DFT results

O6SeTe in C2, #5, sheet, thickness of 2 layers
functional: HSE06@PBE
calculated direct gap Eg,dir: 4.479 eV

indium gallium selenide InGaSe2 in P3m1, #156
functional: PBE+D3(BJ)
calculated direct gap Eg,dir: 0.360 eV

titania-II, (100)-oriented surface, 4.5 Å thick film
functional: PBE0
calculated direct gap Eg,dir: 5.541 eV
measured: bulk TiO2 (anatase, I41/amd): smallest direct gap 3.5 eV

β-gallium(III) oxide
functional: PBE0@PBE
calculated direct gap Eg,dir: 4.750 eV
measured: smallest direct gap 4.76 eV (β, monoclinic)